Relaxed structures from a DFT study of these cases:
- the Al-N pair (Al on Ru's site and interstitial N) in Ru (P63/mmc); 96-site supercell
- Al on Ru's site in Ru (P63/mmc); 96-site supercell
- interstitial N in Ru (P63/mmc); 96-site supercell

They can include metastable forms, forms that only their symmetry keeps from distorting, and reference structures, such as a clean host or a free molecule. Many lattices were held, and may come from another functional. Learned potentials proposed many of the starting structures, and made any amorphous part.

A supercell with Al in place of Ru and interstitial N (1 Al, 1 N and 95 Ru atoms), relaxed in r2SCAN:
97
Lattice="10.8325 0 0 -5.4162 9.3812 0 0 0 12.8055" pbc="T T T"
N 0 0.027 0.04
Ru 2.75 1.59 1.09
Ru 5.416 1.552 1.066
Ru 8.083 1.59 1.09
Al 0 1.692 1.129
Ru -1.377 3.926 1.069
Ru 1.377 3.926 1.069
Ru 4.055 3.909 1.065
Ru 6.777 3.909 1.065
Ru 0 6.249 1.07
Ru 5.416 6.216 1.097
Ru -2.702 6.254 1.066
Ru 2.702 6.254 1.066
Ru -3.95 8.545 1.102
Ru 3.95 8.545 1.102
Ru -1.364 8.592 1.07
Ru 1.364 8.592 1.07
Ru 1.359 0.785 3.221
Ru 4.066 0.782 3.211
Ru 6.767 0.782 3.211
Ru 9.473 0.785 3.221
Ru 0 3.146 3.248
Ru 2.708 3.13 3.203
Ru 5.416 3.126 3.198
Ru 8.124 3.13 3.203
Ru -1.356 5.472 3.208
Ru 1.356 5.472 3.208
Ru 4.059 5.467 3.209
Ru 6.773 5.467 3.209
Ru -2.699 7.811 3.224
Ru 0 7.818 3.204
Ru 2.699 7.811 3.224
Ru 5.416 7.823 3.22
Ru 0 1.563 5.317
Ru 2.713 1.568 5.339
Ru 5.416 1.568 5.339
Ru 8.119 1.568 5.339
Ru -1.361 3.915 5.35
Ru 1.361 3.915 5.35
Ru 4.064 3.906 5.333
Ru 6.769 3.906 5.333
Ru -2.705 6.252 5.342
Ru 0 6.255 5.334
Ru 2.705 6.252 5.342
Ru 5.416 6.256 5.332
Ru -4.062 8.595 5.341
Ru -1.351 8.6 5.338
Ru 1.351 8.6 5.338
Ru 4.062 8.595 5.341
Ru 1.355 0.783 7.468
Ru 4.068 0.783 7.468
Ru 6.765 0.783 7.468
Ru 9.477 0.783 7.468
Ru 0 3.13 7.47
Ru 2.708 3.132 7.46
Ru 5.416 3.129 7.473
Ru 8.124 3.132 7.46
Ru -1.352 5.476 7.472
Ru 1.352 5.476 7.472
Ru 4.062 5.471 7.465
Ru 6.77 5.471 7.465
Ru -2.703 7.816 7.469
Ru 0 7.816 7.469
Ru 2.703 7.816 7.469
Ru 5.416 7.822 7.469
Ru 0 1.569 9.59
Ru 2.722 1.576 9.578
Ru 5.416 1.564 9.601
Ru 8.111 1.576 9.578
Ru -1.361 3.912 9.598
Ru 1.361 3.912 9.598
Ru 4.058 3.913 9.604
Ru 6.774 3.913 9.604
Ru -2.706 6.252 9.594
Ru 0 6.255 9.61
Ru 2.707 6.252 9.594
Ru 5.416 6.251 9.583
Ru -4.058 8.596 9.589
Ru -1.347 8.599 9.597
Ru 1.347 8.599 9.597
Ru 4.058 8.596 9.589
Ru 1.456 0.837 11.7
Ru 4.05 0.785 11.734
Ru 6.782 0.785 11.734
Ru 9.377 0.837 11.7
Ru 0 3.145 11.711
Ru 2.707 3.115 11.737
Ru 5.416 3.129 11.732
Ru 8.125 3.115 11.737
Ru -1.358 5.466 11.735
Ru 1.358 5.466 11.735
Ru 4.071 5.485 11.737
Ru 6.762 5.485 11.737
Ru 5.416 7.741 11.733
Ru -2.669 7.796 11.711
Ru 0 7.822 11.737
Ru 2.669 7.796 11.711

A supercell with Al in place of Ru and interstitial N (1 Al, 1 N and 95 Ru atoms), relaxed in r2SCAN:
97
Lattice="10.8325 0 0 -5.4162 9.3812 0 0 0 12.8055" pbc="T T T"
Al 0 1.52 1.032
Ru -1.448 3.85 1.04
Ru 1.448 3.85 1.04
Ru -2.745 6.28 1.042
Ru 2.745 6.28 1.042
Ru 0 6.371 1.029
Ru 2.737 1.578 1.065
Ru 5.416 1.562 1.064
Ru 8.096 1.578 1.065
Ru 4.05 3.905 1.065
Ru 6.782 3.905 1.065
Ru 5.416 6.257 1.069
Ru -4.056 8.584 1.071
Ru -1.349 8.595 1.066
Ru 1.349 8.595 1.066
Ru 4.056 8.584 1.071
N 0 4.692 2.147
Ru 1.355 0.783 3.231
Ru 4.059 0.781 3.205
Ru 6.773 0.781 3.205
Ru 9.477 0.783 3.231
Ru 0 3.006 3.21
Ru 2.741 3.106 3.222
Ru 5.416 3.132 3.202
Ru 8.091 3.106 3.222
Ru -1.456 5.534 3.238
Ru 1.456 5.534 3.238
Ru 4.051 5.479 3.205
Ru 6.781 5.479 3.205
Ru -2.708 7.807 3.206
Ru 2.708 7.807 3.206
Ru 5.416 7.818 3.206
Ru 0 7.857 3.227
Ru 0 1.554 5.344
Ru 2.715 1.564 5.343
Ru 5.416 1.565 5.335
Ru 8.118 1.564 5.343
Ru 4.066 3.906 5.342
Ru 6.767 3.906 5.342
Ru 5.416 6.255 5.338
Ru -4.059 8.594 5.343
Ru -1.355 8.603 5.342
Ru 1.355 8.603 5.342
Ru 4.059 8.594 5.343
Ru -1.361 3.904 5.352
Ru 1.361 3.904 5.352
Ru -2.719 6.259 5.364
Ru 0 6.261 5.352
Ru 2.719 6.259 5.364
Ru 1.355 0.779 7.476
Ru 4.067 0.782 7.469
Ru 6.766 0.782 7.469
Ru 9.477 0.779 7.476
Ru 0 3.123 7.465
Ru 2.709 3.122 7.47
Ru 5.416 3.125 7.47
Ru 8.123 3.122 7.47
Ru -1.357 5.475 7.471
Ru 1.357 5.475 7.471
Ru 4.066 5.473 7.475
Ru 6.767 5.473 7.475
Ru -2.709 7.818 7.474
Ru 0 7.82 7.471
Ru 2.709 7.818 7.474
Ru 5.416 7.82 7.47
Ru 0 1.561 9.612
Ru 2.716 1.564 9.593
Ru 5.416 1.564 9.603
Ru 8.116 1.564 9.593
Ru -1.361 3.91 9.597
Ru 1.361 3.91 9.597
Ru 4.062 3.905 9.602
Ru 6.771 3.905 9.602
Ru -2.71 6.255 9.602
Ru 0 6.255 9.603
Ru 2.71 6.255 9.602
Ru 5.416 6.26 9.607
Ru -4.064 8.591 9.601
Ru -1.355 8.601 9.603
Ru 1.355 8.601 9.603
Ru 4.064 8.591 9.601
Ru 1.359 0.778 11.708
Ru 4.061 0.782 11.734
Ru 6.772 0.782 11.734
Ru 9.474 0.778 11.708
Ru 0 3.127 11.692
Ru 2.715 3.118 11.718
Ru 5.416 3.129 11.733
Ru 8.117 3.118 11.718
Ru -1.36 5.472 11.724
Ru 1.36 5.472 11.724
Ru 4.066 5.475 11.73
Ru 6.766 5.475 11.73
Ru -2.714 7.823 11.729
Ru 0 7.827 11.716
Ru 2.714 7.823 11.729
Ru 5.416 7.82 11.745

A supercell with Al in place of Ru and interstitial N (1 Al, 1 N and 95 Ru atoms), relaxed in r2SCAN:
97
Lattice="10.8325 0 0 -5.4162 9.3812 0 0 0 12.8055" pbc="T T T"
Al 0.025 1.578 1.11
Ru 2.727 1.571 1.068
Ru 5.408 1.565 1.088
Ru 8.108 1.585 1.086
Ru -1.369 3.925 1.073
Ru 1.37 3.921 1.068
Ru 4.057 3.906 1.069
Ru 6.773 3.913 1.076
Ru -0.003 6.247 1.074
Ru 2.705 6.247 1.088
Ru -2.706 6.256 1.061
Ru 5.421 6.255 1.076
Ru -4.056 8.578 1.073
Ru -1.362 8.601 1.074
Ru 1.353 8.599 1.081
Ru 4.072 8.575 1.086
Ru 1.359 0.777 3.232
Ru 4.058 0.784 3.205
Ru 6.77 0.785 3.203
Ru 9.476 0.78 3.227
Ru -0.002 3.134 3.232
Ru 2.706 3.126 3.197
Ru 5.413 3.129 3.206
Ru 8.127 3.131 3.202
Ru -1.357 5.473 3.203
Ru 1.354 5.467 3.205
Ru 4.062 5.469 3.206
Ru 6.775 5.475 3.205
Ru -2.709 7.815 3.203
Ru -0.001 7.817 3.201
Ru 2.71 7.816 3.203
Ru 5.421 7.818 3.202
Ru 0.003 1.565 5.319
Ru 2.715 1.569 5.342
Ru 5.412 1.566 5.338
Ru 8.12 1.569 5.342
Ru -1.355 3.917 5.339
Ru 1.362 3.912 5.342
Ru 4.058 3.906 5.335
Ru 6.769 3.912 5.33
Ru 2.709 6.249 5.338
Ru -2.707 6.255 5.342
Ru -0.001 6.252 5.329
Ru 5.419 6.252 5.33
Ru -4.056 8.594 5.339
Ru -1.357 8.599 5.329
Ru 1.352 8.598 5.333
Ru 4.065 8.593 5.342
Ru 9.484 0.785 7.449
Ru 8.127 3.139 7.433
Ru -0.01 7.812 7.445
Ru 5.428 7.814 7.433
Ru 1.359 0.783 7.463
Ru 4.059 0.782 7.463
Ru 6.763 0.783 7.451
Ru 0.003 3.131 7.463
Ru 2.705 3.126 7.474
Ru 5.412 3.131 7.464
Ru -1.351 5.474 7.469
Ru 1.353 5.47 7.463
Ru 4.064 5.467 7.464
Ru 6.769 5.471 7.466
Ru -2.706 7.82 7.469
Ru 2.705 7.811 7.451
Ru 0.032 1.582 9.591
Ru 2.712 1.56 9.604
Ru 5.379 1.583 9.577
Ru 8.123 1.689 9.562
Ru -1.368 3.902 9.605
Ru 1.353 3.915 9.604
Ru 4.062 3.909 9.605
Ru 6.781 3.904 9.601
Ru 2.707 6.212 9.577
Ru -2.71 6.253 9.596
Ru 0.003 6.267 9.605
Ru 5.418 6.266 9.601
Ru 1.251 8.54 9.57
Ru 4.17 8.535 9.562
Ru -4.075 8.591 9.605
Ru -1.342 8.595 9.605
N 8.156 0.018 10.637
Ru 1.343 0.777 11.717
Ru 4.07 0.788 11.739
Ru -0.009 3.12 11.717
Ru 2.708 3.127 11.742
Ru 5.416 3.117 11.738
Ru -1.351 5.471 11.734
Ru 1.363 5.476 11.739
Ru 4.053 5.477 11.738
Ru 6.766 5.47 11.737
Ru -2.708 7.82 11.734
Ru 6.684 0.837 11.767
Ru 9.553 0.825 11.792
Ru 8.124 3.169 11.765
Ru 2.712 7.715 11.767
Ru -0.032 7.799 11.763
Ru 5.452 7.796 11.765

A supercell with Al in place of Ru and interstitial N (1 Al, 1 N and 95 Ru atoms), relaxed in r2SCAN:
97
Lattice="10.8325 0 0 -5.4162 9.3812 0 0 0 12.8055" pbc="T T T"
Ru 5.315 1.509 1.033
Ru 8.238 1.524 1.04
Ru -1.336 3.939 1.038
Ru 4.022 3.923 1.04
Ru 6.775 4.015 1.03
Ru 1.353 8.559 1.041
Al 0.024 1.569 1.065
Ru 2.733 1.566 1.067
Ru 1.368 3.921 1.068
Ru -2.714 6.248 1.065
Ru -0.002 6.256 1.068
Ru 2.71 6.26 1.068
Ru 5.427 6.251 1.067
Ru -4.065 8.58 1.064
Ru -1.356 8.615 1.065
Ru 4.062 8.586 1.065
N 6.766 2.346 2.157
Ru 6.773 0.664 3.233
Ru 1.354 0.783 3.227
Ru 4.028 0.763 3.228
Ru 9.519 0.755 3.246
Ru -0.01 3.137 3.23
Ru 2.717 3.133 3.202
Ru 5.311 3.189 3.235
Ru 8.236 3.186 3.235
Ru -1.357 5.46 3.205
Ru 1.355 5.472 3.208
Ru 4.062 5.462 3.205
Ru 6.771 5.512 3.228
Ru -2.704 7.815 3.203
Ru 0.01 7.827 3.204
Ru 2.7 7.825 3.204
Ru 5.411 7.815 3.2
Ru 0.005 1.562 5.333
Ru 2.709 1.566 5.346
Ru 1.358 3.911 5.342
Ru 6.772 3.912 5.35
Ru -2.709 6.26 5.346
Ru -0.002 6.256 5.335
Ru 2.708 6.256 5.341
Ru 5.414 6.262 5.343
Ru -4.062 8.593 5.335
Ru -1.358 8.596 5.341
Ru 4.064 8.59 5.345
Ru 5.411 1.561 5.355
Ru 8.127 1.563 5.354
Ru -1.35 3.916 5.363
Ru 4.048 3.913 5.36
Ru 1.354 8.586 5.361
Ru 1.354 0.777 7.47
Ru 4.06 0.78 7.47
Ru 6.767 0.779 7.47
Ru 9.48 0.779 7.469
Ru 0.003 3.127 7.474
Ru 2.701 3.126 7.475
Ru 5.414 3.127 7.471
Ru 8.127 3.126 7.47
Ru -1.354 5.477 7.472
Ru 1.353 5.475 7.467
Ru 4.058 5.474 7.474
Ru 6.769 5.474 7.47
Ru -2.71 7.817 7.471
Ru -0.002 7.814 7.474
Ru 2.705 7.812 7.476
Ru 5.418 7.821 7.47
Ru 0.002 1.562 9.609
Ru 2.71 1.565 9.597
Ru 5.415 1.561 9.602
Ru 8.121 1.565 9.6
Ru -1.357 3.912 9.597
Ru 1.357 3.916 9.597
Ru 4.056 3.908 9.605
Ru 6.772 3.909 9.603
Ru -2.709 6.257 9.597
Ru 0.002 6.253 9.606
Ru 2.705 6.253 9.602
Ru 5.415 6.259 9.601
Ru -4.063 8.593 9.604
Ru -1.358 8.597 9.604
Ru 1.352 8.596 9.607
Ru 4.062 8.59 9.594
Ru 1.352 0.781 11.71
Ru 4.051 0.777 11.712
Ru 6.772 0.777 11.726
Ru 9.488 0.781 11.695
Ru 0.005 3.131 11.708
Ru 2.7 3.129 11.729
Ru 5.411 3.13 11.721
Ru 8.134 3.13 11.724
Ru -1.351 5.476 11.725
Ru 1.355 5.474 11.741
Ru 4.058 5.476 11.729
Ru 6.77 5.484 11.712
Ru -2.708 7.816 11.736
Ru -0.001 7.814 11.732
Ru 2.71 7.814 11.732
Ru 5.414 7.816 11.737
